Computed values

LAK on r2SCAN geometries gives a Zn atom (bonded to 4 O; 3.49 Å from the defect) at an O vacancy with one H 2.6 Å away (charge -1; as H on metal; the missing O was bonded to 1 Ga and 2 Zn; the metals nearest to the vacant site are Zn at 1.4 Å, Zn at 1.5 Å, Zn at 1.8 Å, Ga at 2.5 Å and Zn at 2.9 Å) in amorphous Ga-Zn mixed oxide with a molar Ga-to-Zn ratio of 1:5 (remark: such values missed their lab check; a learned potential made the glass; it may ionize in a larger cell; metals trap two of the electrons, and in HSE06 such forms are almost never as stable as charge +1) a C_Q(⁶⁷Zn) of -17.3 MHz.